Task: estimate the DFT (r2SCAN) result for W migration by the vacancy mechanism in TiB2 in P6/mmm (on Ti's site, paired with a vacancy of Ti).
Answer: Bader charge of W (in the lowest state) 1.16 e, magnetic moment of W (in the lowest state) 0.0 μB, relaxation volume (in the lowest state) -2.5 Å³, shortest W-B distance (in the lowest state) 2.36 Å and shortest W-Ti distance (in the lowest state) 3.01 Å

Q: What does r2SCAN ΔSCF give for interstitial C next to interstitial N in 4H-SiC in P63mc (4H polytype, charge -1, on the C site with 4 Si at 1.89 Å, atom: Si with 1 N at 1.71 Å and 3 C at 1.72 to 1.83 Å, 1.7 Å from the defect) (remark: such values missed their lab check; the frozen core may make Si's shifts 10 to 20% too large)?
A: The core-level Si 2p binding-energy shift (relative to the same site in the perfect crystal) is -1.23 eV, the core-level Si 2p binding-energy shift (relative to the mean over Si's sites in the perfect crystal) is -1.22 eV, the initial-state part of the Si 2p shift (relative to the same site in the perfect crystal) is -1.30 eV and the final-state (screening) part of the Si 2p shift (relative to the same site in the perfect crystal) is 0.07 eV.

Task: estimate the LAK on r2SCAN geometries result for bulk InAs (F-43m) in which 3.12% of the indium sites are occupied by boron (impurity density 5.6×10²⁰ cm⁻³) (regular array of uncharged dopant atoms, r2SCAN+rVV10-optimized cell of the undoped host, spin-orbit effects omitted) (remark: not checked against measurements).
Answer: number of free carriers per dopant in the host's bands 0.00

Task: estimate the rev-vdW-DF2//r2SCAN+rVV10 result for the reaction O-H* + Hf(MeCp)2Me(OMe) → O-Hf(MeCp)2(OMe)* + CH4 (Hf(MeCp)2Me(OMe) = methoxo(methyl)bis(methylcyclopentadienyl)hafnium) on SiOCH, modeled as methylated amorphous SiO2 with 2.8 Si-CH3 and 1.4 OH per nm² (1.45 nm² supercell) (remark: r2SCAN+rVV10 missed its lab check on barriers; one patch of a glass that a learned potential made; the slab may have a lower form).
Answer: activation barrier (from the adsorbed state) 0.85 eV and transition-state energy (relative to the separated reactants) -0.14 eV

Q: What does optB88-vdW//rev-vdW-DF2 give for the decomposition of chemisorbed or physisorbed CH3OH to surface-bound CH2OH and H on Co/Si-terminated CoSi2(110) (remark: the same calculation in rev-vdW-DF2 missed its lab check)?
A: The activation barrier from the adsorbed reactant is 1.26 eV and the energy of the transition state relative to the gas-phase reactant is 0.54 eV.

Task: estimate the r2SCAN-D4/SMD//B3LYP-D4 with no outer waters result for the reaction [Fe(H2O)6]³⁺ + I⁻ ⇌ [FeI(H2O)5]²⁺ + H2O in aqueous solution (remark: the same calculation in ωB97M-V/SMD missed its lab check; the method's mean absolute error on like measurements is 8.8 log units).
Answer: log10 of the binding constant at 25 °C 10.6

Q: What does rev-vdW-DF2 give for decomposition of adsorbed CCO to adsorbed CO and adsorbed atomic carbon on the W(110) surface (remark: not checked against measurements)?
A: The reaction energy (each species adsorbed separately) is -0.27 eV.

Task: estimate the harmonic transition-state theory on optB88-vdW//rev-vdW-DF2 result for the reaction chain-C6* → CCCCC* + C* on Al/Sc-terminated Al3Sc(111) (chain-C6: a chain of bare carbon atoms) (remark: the same calculation in rev-vdW-DF2 missed its lab check on barriers; an adsorbed atom has sunk below the surface; the surface itself rearranges).
Answer: log10 of the backward rate constant in s⁻¹ (300 °C, per site at unit coverages) -2.6

Q: What does PBEsol ΔSCF on r2SCAN+rVV10 geometries give for an N atom (bonded to 2 C and Hf, and to Hf of the surface) of intact adsorbed Hf(NMe2)4 on amorphous HfO2 with 6.7 OH groups/nm² (at a coverage of 0.84/nm²) (remark: not checked against measurements; one small patch, and a learned potential made the glass; at best metastable, as a reacted form is lower; a bond of the surface opens)?
A: The core-level N 1s binding-energy shift (relative to N bonded to 2 C and Hf in gaseous Hf(NMe2)4) is -0.15 eV.

Q: What does transition-state theory on r2SCAN+rVV10 give for the reaction MoF6 → MoF5* + F* on amorphous WO3 with 4.1 OH per nm² (a model of tungsten's native oxide) (1.46 nm² cell, gas at 10 Pa) (remark: this method missed its lab check on sticking probabilities; from a constrained structure, not a true saddle; one patch of a glass that a learned potential made; the product can fall back, so it assumes a further step that takes 1 s; with estimated vibrations)?
A: The log10 of the net rate per site in s⁻¹, ignoring competing reactions (150 °C) is -1.0, the log10 of the net rate per site in s⁻¹, ignoring competing reactions (250 °C) is -3.3, the log10 of the net rate per site in s⁻¹, ignoring competing reactions (350 °C) is -4.8 and the log10 of the net rate per site in s⁻¹, ignoring competing reactions (450 °C) is -5.9.

Q: What does RPBE//rev-vdW-DF2 give for *CH3CH(CH)NC(CH3)NCH(CH3)CH3 + *O → *CH3CH(CH)NC(CH3)NCH(CH2)CH3 + *OH on Co(0001) (remark: not checked against measurements)?
A: The reaction energy (each species adsorbed separately) is 0.63 eV.

Q: What does RPBE//rev-vdW-DF2 give for CCCCC adsorbed on the Rh(211) surface (remark: the same calculation in rev-vdW-DF2 missed its lab check)?
A: The formation energy (against CH4(g) and H2(g)) is 9.40 eV.

Task: estimate the HSE06 on r2SCAN+rVV10 geometries result for antipolar HfO2 (orthorhombic, Pbca, No. 61) with cation-site occupancies of 3.12% Y and 3.12% Sc and a compensating O-site vacancy fraction of 1.56% (relaxed lattice parameters and positions (zero stress), one Hf30YScO63 SQS, no configurational averaging) (remark: not checked against measurements).
Answer: energy relative to the polar Pca21 phase -9.1 meV per formula unit

Task: estimate the transition-state theory on r2SCAN+rVV10 result for the reaction Si-N + CH3OH → Si-OCH3 + H-N of one molecule with one Si-N bond in amorphous hydrogenated silicon carbonitride (a-SiCN:H) containing 39 at.% hydrogen (Si36N22C28H54 model) (at one Si–N bond (1.75 Å) chosen for its low-lying transition state, where the attacked Si has 1 H and 3 N neighbors and the leaving N has 3 Si, at 113° and 122° to the bond) (remark: not checked against measurements; the glass is a bond-switching model; the highest of 2 saddles; no tunnelling or back reaction).
Answer: log10 of the prefactor in s⁻¹ (including the zero-point term, 25 °C) 12.9, log10 of the rate constant in s⁻¹ (once the molecule is beside the bond, 400 °C) 4.7, log10 of the rate per bond in s⁻¹ (in equilibrium with the gas at 1 bar, 400 °C) 1.9, log10 of the prefactor in s⁻¹ (including the zero-point term, 400 °C) 11.8, log10 of the rate constant in s⁻¹ (once the molecule is beside the bond, 900 °C) 7.3 and log10 of the rate per bond in s⁻¹ (in equilibrium with the gas at 1 bar, 900 °C) 3.2

Task: estimate the scalar-relativistic CCSD(T) result for the molybdenum–rhodium neutral-atom pair in isolation (lowest electronic state found, classical scattering, repulsive part of the potential, vs. center-of-mass energy) (remark: not checked against measurements; less sure, as one determinant describes the pair poorly).
Answer: momentum-transfer cross section (at 100 eV) 4.45 Å², momentum-transfer cross section (at 300 eV) 3.00 Å², momentum-transfer cross section (at 1000 eV) 1.78 Å² and momentum-transfer cross section (at 3000 eV) 0.956 Å²

Q: What does DFT (PBEsol) give for off-center O on Al's site in Al3Ti in I4/mmm (the 2b Al site, D022 structure) (remark: not checked against measurements)?
A: The formation energy relative to that of O's most stable site (extreme Al-rich limit, where a native defect costs no energy) is 2.09 eV, the formation energy relative to that of O's most stable site (extreme Ti-rich limit, where a native defect costs no energy) is 1.12 eV and the formation energy relative to that of O's most stable site (chemical potentials midway between their two extremes) is 1.43 eV.